{"compound": "B2S4W", "space_group": "P3m1", "method": "r2SCAN+rVV10", "elastic shear modulus [GPa]": 45, "elastic modulus [GPa]": 107}